Simulation summary

Compound & Space group & Functional & Mean atomic volume [Å³ per atom] \\
\hline
Ag6 Ga1 Mg5 & Immm & PBEsol & 17 \\